Simulation summary

According to r2SCAN+U, cubic K2MgMnF6 [Fm-3m, cubic] has a mean atomic volume of 14 Å^3/atom.